Task: estimate the DFT-HSE06 result for Zn2Na2O3 [P21/c].
Answer: enthalpy of formation -1.5 eV/atom